DFT results

## β′-Mg9Si5 (11-20)
r2SCAN results
surface energy: 0.95 J/m2